Br–Te pair (neutral atoms, isolated), lowest electronic state found by scalar-relativistic r2SCAN => highest occupied molecular orbital energy at a separation of 2.2 Å -5.09 eV, highest occupied molecular orbital energy at a separation of 2.4 Å -5.42 eV
I–Ta pair (neutral atoms, isolated), lowest electronic state found by scalar-relativistic r2SCAN => highest occupied molecular orbital energy at a separation of 1.5 Å -4.10 eV, highest occupied molecular orbital energy at a separation of 1.6 Å -3.96 eV, highest occupied molecular orbital energy at a separation of 1.8 Å -3.61 eV, highest occupied molecular orbital energy at a separation of 2 Å -3.65 eV, highest occupied molecular orbital energy at a separation of 2.2 Å -3.63 eV, highest occupied molecular orbital energy at a separation of 2.4 Å -3.96 eV
Mg–Fe pair (neutral atoms, isolated), lowest electronic state found by scalar-relativistic r2SCAN => highest occupied molecular orbital energy at a separation of 1.6 Å -3.73 eV, highest occupied molecular orbital energy at a separation of 1.8 Å -3.80 eV, highest occupied molecular orbital energy at a separation of 2 Å -3.90 eV, highest occupied molecular orbital energy at a separation of 2.2 Å -4.03 eV, highest occupied molecular orbital energy at a separation of 2.4 Å -3.67 eV
Ni–Kr pair (neutral atoms, isolated), lowest electronic state found by scalar-relativistic r2SCAN => highest occupied molecular orbital energy at a separation of 1.2 Å -5.97 eV, highest occupied molecular orbital energy at a separation of 1.3 Å -5.53 eV, highest occupied molecular orbital energy at a separation of 1.4 Å -5.14 eV, highest occupied molecular orbital energy at a separation of 1.5 Å -4.59 eV, highest occupied molecular orbital energy at a separation of 1.6 Å -4.09 eV, highest occupied molecular orbital energy at a separation of 1.8 Å -3.43 eV